ordered Mg0.5Hg0.5O (R-3m), substitutional In on the Mg site, 1 in every 13 substituted by PBEsol (remark: doubtful) → substitutional energy 2.6 eV
MgCoO3 (R-3), substitutional F on the O site, 1 in every 24 substituted by r2SCAN → unit cell dimension a 4.884 Å, length of lattice vector c 13.57 Å, average bond length at the dopant site (4 nearest neighbors) 2.055 Å, ΔV/V (per-atom volumes) 0.575 %
Ti2NbZn3 (P4/mmm), substitutional Ta on the Ti site, 1 in every 8 substituted by LDA → density of states within about 0.4 eV of the Fermi energy 0.828 states/eV per atom
CoSi (P21/c), (100)-oriented surface, 7.6 Å slab by r2SCAN → specific surface energy 2.4 J/m²
Rh2NiAl4 (R-3m), (10-11)-oriented surface, 14.1 Å slab by r2SCAN → calculated bandgap energy 0.0 eV
Hf2Ni3CuAl2 (P3m1), neutral interstitial Ni, 32-atom supercell by LDA → density of states within about 0.4 eV of the Fermi energy 0.577 states/eV per atom
Nb2PdSi2 (P4/mbm), (100)-oriented surface, 19.1 Å slab by r²SCAN+SOC → WF 3.8 eV
Ti6In2N (Fm-3m) by PET-OMat-S (machine-learned potential) → average volume per atom 16 A^3/atom
ZrPtSi (P63mc) by PET-MAD-S 1.6 (machine-learned potential) → E_form -1.1 eV per atom
MgCd8 (I4/mmm) by PBEsol → average volume per atom 21 A^3/atom
RuN2 (Pnnm) by PBEsol → average volume per atom 9 A^3/atom
ordered Na0.25Li0.75S (C222) by PBEsol → ε(0) 6
Zr2V3Al (R-3m) by r²SCAN+SOC → density of states within about 0.4 eV of the Fermi energy 1.483 states/eV per atom
Sc6PtTe2 (P31m), neutral interstitial Sc, 27-atom supercell, elemental reference states by optB88-vdW (remark: doubtful: it includes the strain energy of another functional's geometry) → formation energy E_f 3.2 eV
La2AgSi3 (P-6m2), (11-20) surface, 8.4 Å film by HSE06 (remark: doubtful: it includes the strain energy of another functional's geometry) → specific surface energy 1.0 J/m²
Hf5Rh4Zn (P4/mmm) by MACE-MPA-0 (machine-learned potential) → average volume per atom 18 A^3/atom